Simulation summary

- CoTe in P4/nmm, Cl substituting for Te, 1 in 16: MS1 (remark: doubtful: it includes the strain energy of another functional's geometry) substitution energy 0.73 eV
- HfZrAsP in P-3m1, Ti substituting for Hf, 1 in 8: r²SCAN+SOC (remark: doubtful: it includes the strain energy of another functional's geometry) substitution energy 0.34 eV
- Nb2SC MAX phase in P63/mmc, Te substituting for S, 1 in 8: DFT-PBEsol substitution energy 2.57 eV
- Mg2 N4 Si1 Ti1 in Pmn2_1, oxygen-for-nitrogen substitution (site 1 of 3), 1 in every 16 substituted: SCAN (remark: doubtful: it includes the strain energy of another functional's geometry) substitution energy -1.76 eV
- A15 Mo3Pt in Pm-3n, palladium-for-platinum substitution, 1 in every 8 substituted: PET-OMAD-S (machine-learned potential) substitution energy 0.72 eV
- Cd3 S1 Te2 in P1, iodine-for-tellurium substitution (site 1 of 4), 1 in every 8 substituted: DFT (LDA) (remark: doubtful: it includes the strain energy of another functional's geometry) substitution energy 0.11 eV
- monoclinic BaIrO3 in C2/m, Cu substituting for Ir (site 2 of 4), 1 in 6: r²SCAN+rVV10 (remark: doubtful: it includes the strain energy of another functional's geometry) substitution energy 0.22 eV
- L12-ordered CoPt3, beryllium-for-cobalt substitution, 1 in every 8 substituted: AM05 (remark: doubtful: it includes the strain energy of another functional's geometry) substitution energy -0.94 eV
- Si3 Y5 in Fmmm, gallium-for-silicon substitution (10-fold site), 1 in every 12 substituted: optB88-vdW (remark: doubtful: it includes the strain energy of another functional's geometry) substitution energy 0.21 eV
- Ge1 O3 Zn1 in Pnma, cobalt-for-germanium substitution, 1 in every 8 substituted: vdW-DF2 (remark: doubtful: it includes the strain energy of another functional's geometry) substitution energy 1.35 eV
- Bi1 Cu4 P10 in R3m, tin-for-bismuth substitution, 1 in every 4 substituted: PET-OMAD-S (machine-learned potential) substitution energy -0.59 eV
- Al6 Ta1 V1 in P4/mmm, hafnium-for-tantalum substitution, 1 in every 4 substituted: hybrid DFT (HSE06) (remark: doubtful: it includes the strain energy of another functional's geometry) substitution energy 0.07 eV
- Ir3 Sn7 in Im-3m, platinum-for-iridium substitution, 1 in every 12 substituted: TM (remark: doubtful: it includes the strain energy of another functional's geometry) substitution energy 0.34 eV
- ScZr3Co8 in R3m, Ti substituting for Sc, 1 in 4: DFT (r2SCAN) substitution energy 0.15 eV
- Al1 Mg6 Zn1 in C2/m, lithium-for-zinc substitution, 1 in every 4 substituted: optB88-vdW (remark: doubtful: it includes the strain energy of another functional's geometry) substitution energy -0.15 eV
- Ba2 La1 O6 Ta1 in R-3, strontium-for-lanthanum substitution, 1 in every 4 substituted: OFR2 (remark: doubtful: it includes the strain energy of another functional's geometry) substitution energy 3.83 eV
- In6Ga2As7Sb in Cm, Mg substituting for In (site 2 of 6), 1 in 18: hybrid DFT (HSE06) (remark: doubtful: it includes the strain energy of another functional's geometry) substitution energy 0.10 eV
- Cr1 Mn1 Pd6 in P4/mmm, zinc-for-manganese substitution, 1 in every 4 substituted: DFT-PBEsol substitution energy -0.66 eV
- Au1 In1 Pt6 in P4/mmm, gallium-for-platinum substitution (next to 4 Au and 8 Pt), 1 in every 24 substituted: WC (remark: doubtful: it includes the strain energy of another functional's geometry) substitution energy -1.08 eV
- Al2 As1 In2 Sb3 in Cm, tellurium-for-arsenic substitution (next to 3 Al and 1 In), 1 in every 6 substituted: DFT-PBEsol (remark: doubtful) substitution energy 0.23 eV
- chalcopyrite ZnSiAs2 in I-42d, Au substituting for Zn, 1 in 16: DFT (r2SCAN) substitution energy 1.55 eV
- B2 Cr1 V1 in Amm2, tungsten-for-vanadium substitution, 1 in every 7 substituted: PET-OMat-S (machine-learned potential) substitution energy 1.04 eV
- Ca1 Cu1 La1 Se2 Te1 in Cmcm, lead-for-copper substitution, 1 in every 6 substituted: r²SCAN+rVV10 substitution energy 2.44 eV
- rock-salt TaC in Fm-3m, Ti substituting for Ta, 1 in 27: r²SCAN+SOC substitution energy -1.15 eV